First-principles data

scandium aluminate in R3c, #161 | MACE-MPA-0 (machine-learned potential) | shear modulus (Hill average): 102.8 GPa | Young's modulus (Hill average): 259.0 GPa | elastic constant C11: 367.7 GPa | elastic constant C12: 159.9 GPa | elastic constant C13: 91.52 GPa | elastic constant C33: 249.1 GPa [measured: ScAlO3 (perovskite, Pnma): shear modulus 140 GPa (isotropic aggregate value)]
Zr3TiGe4Si4 in C222, #21 | PET-OMat-S (machine-learned potential) | formation energy: -0.5 eV/atom
LiGe in I41/amd, (001) surface, 17.1 Å film | PBE (remark: doubtful: it includes the strain energy of another functional's geometry) | surface energy: 0.4 J/m2
MnSb in P63/mmc, (11-20) surface, 4.0 Å film | PET-OMat-S (machine-learned potential) | surface energy: 0.7 J/m2
Cu2SeBr(11-20) surface in R3m, #160, film thickness 7.7 Å | rSCAN | density of states within about 0.2 eV of the Fermi level: 0.498 states/eV per atom
ordered W0.6Mo0.4(010) surface in Fmmm, #69, film thickness 8.9 Å | PBEsol (remark: doubtful) | density of states within about 0.2 eV of the Fermi level: 0.824 states/eV per atom
ordered Zr0.5Ti0.5Si2 in Amm2, #38 | MACE-MPA-0 (machine-learned potential) | formation energy: -0.6 eV/atom
K4AgAuSb2 in C2/m | PET-MAD-S 1.6 (machine-learned potential) | bulk modulus: 17 GPa